{"formula": "europium yttrium selenide Eu2Y2Se5", "sg": "C2/m, no. 12", "xc": "DFT (r2SCAN)", "crystallographic density Dx [g/cc]": 5.46, "formation energy with respect to competing phases [meV atom⁻¹]": 13, "atomization energy per atom [eV atom⁻¹]": 5.06, "N(EF) [per eV per atom]": 0.12}
{"formula": "iron molybdenum oxide FeMoO4", "sg": "I4_1md, no. 109", "xc": "r2SCAN+U", "site magnetic moment (max.) [μB]": 3.98, "μ_0M_s [T]": 0.00, "lowest energy among non-FM spin configurations, referenced to FM [meV per magnetic atom]": -105}
{"formula": "BSe2", "sg": "Pnma", "case": "(010) surface", "xc": "DFT (r2SCAN)", "surface energy σ [J/m2]": 0.03}
{"formula": "AlSiCN", "sg": "Pna21", "xc": "AFQMC on cohesion (with the RPA's size correction)", "AFQMC cohesive energy [eV atom⁻¹]": 6.05, "correlation share of E_coh [%]": 33}